Simulation summary

Formula & Space group & Method & Result \\
\hline
AuCoTe2 & P63/mmc & hybrid DFT (HSE06) & minimum optical phonon frequency ω_min at the Γ point (imaginary modes negative) 19.05 1/cm \\
NaIn2GaF6 & Fm-3m & DFT (LDA) & bulk modulus K 61 GPa \\